Computed values

AuS2Sc (R-3m) / PBEsol / computed bandgap energy: 0.89 eV
CoCu2Sn (F-43m), on the lattice of Au2CoSn / HISS / computed bandgap energy: 0.00 eV
BeMnO2 (I-42d) / r²SCAN (remark: not the ground state) / computed bandgap energy: 1.39 eV
ZnS (P63mc) / TM / computed bandgap energy: 2.28 eV; vs observed: ZnS (zincblende, F-43m): band gap = 3.8 eV (direct)
AsGaInP (I-4m2) / HSE06 / computed bandgap energy: 0.99 eV
Li2HgSiSe3Te (P1), P1 order with 67% unlike pairs / r2SCANh / computed bandgap energy: 2.81 eV
O6Si2Zr (C222), at 5 GPa / r²SCAN / computed bandgap energy: 5.60 eV
TaNbRh6 (P4/mmm), -3% biaxial strain in the (001) plane / HSE06 / computed bandgap energy: 0.00 eV
CuFO2 (C2221), -3% biaxial strain in the (001) plane / HSE06+D3(BJ) (remark: doubtful) / computed bandgap energy: 0.25 eV
Fe2PtNi3 (P4/mmm), -2.4% biaxial strain in the (001) plane, other dimensions held / r²SCAN / computed bandgap energy: 0.00 eV
BiSbSe5Sn2 (Cmc21) / HSE06 (remark: doubtful: the gap is so narrow that the bands may be crossed or inverted) / computed bandgap energy: 0.13 eV
STe5Zn6 (I222) / r²SCAN / computed bandgap energy: 1.01 eV
MnNi5P (P4/mmm) / PBEsol+DMFT / computed bandgap energy: 0.00 eV
N4Nb3Ta (P21/m) / rSCAN / computed bandgap energy: 0.00 eV
HgSb4Sn2Zn (Ama2) / HSE06 / computed bandgap energy: 0.00 eV
FInSe (C2/m) / DSH / computed bandgap energy: 2.43 eV
C20H13Br2N (P-1) / HSE06+D3 / computed bandgap energy: 3.83 eV
Mo3W (Fm-3m), at 5 GPa / WC / computed bandgap energy: 0.00 eV
MoPt2Te8V (P2) / MS-B86bl (remark: doubtful) / computed bandgap energy: 0.00 eV
CaNiO2 (P4/mmm), at 8 GPa / PBEsol+SOC / computed bandgap energy: 0.00 eV
CdHg2MgSe4 (P3m1), P3m1 order with 10% unlike pairs / HSE06 / computed bandgap energy: 0.57 eV
Pb4S2SnTe3 (I4mm), -1.6% biaxial strain in the (001) plane / HSE06 / computed bandgap energy: 0.20 eV
F5GeK2NaO (I4mm), +1.5% biaxial strain in the (110) plane / GW (G₀W₀@r2SCAN) / computed bandgap energy: 7.22 eV
BFe2 (I4/mcm) / PBEsol+DMFT / computed bandgap energy: 0.00 eV; vs observed: band gap = 0 eV (a metal, no gap)